Pt4CoNi [P4/mmm], 1 + 1 superlattice
functional: SevenNet-l3i5 (machine-learned potential)
formation energy: -0.07 eV per atom

aluminium monoselenide (AlSe) [Fm-3m]
functional: r²SCAN
bulk modulus: 69 GPa